First-principles data

Calculations on O5WZr (I4mm) with PBEsol yield a mean atomic volume of 19.5 Å³ per atom.

With SevenNet-l3i5 (machine-learned potential), we obtain for Al3As2Sb (C222) an E_form of -0.36 eV atom⁻¹.

Calculations on O9Pb3Ti2Zr (P4mm) (+0.75% biaxial strain in the (001) plane) with PBE yield a unit cell dimension a of 3.951 Å, a unit-cell parameter c of 13.69 Å, a mass density of 7.400 g/cc, a mean nearest-neighbour distance of 2.042 Å, a d_min(Zr–first shell) of 1.937 Å and a longest Zr bond length in the first coordination shell of 2.075 Å.

With PBE+D3(BJ), we obtain for tin(II) oxide (Pmn21) (+0.5% biaxial strain in the (010) plane) a strain energy E_s of 0.077 meV/atom and an average in-plane stress (σ_xx + σ_yy)/2 (tensile > 0) of 0.352 GPa.